compound	symmetry	method	result
monoclinic MgV2O6 (magnesium metavanadate)	C2/c, #15	GW (G0W0@r²SCAN)	quasiparticle renormalization factor Z at the VBM 0.73; QP weight at the CBM 0.74
hexagonal MgAgGa	P-6m2, #187	r²SCAN	R at λ = 450 nm 79 %; R at λ = 550 nm 73 %; R at λ = 633 nm 66 %; R at λ = 650 nm 64 %